## Ag2Al2Se3S (C2)
MS2 results
remark: doubtful: this method may have relaxed the cell to another structure than the given one
energy of mixing from AgAlSe2 and AgAlS2 in the I-42d structure: 2.291 meV/atom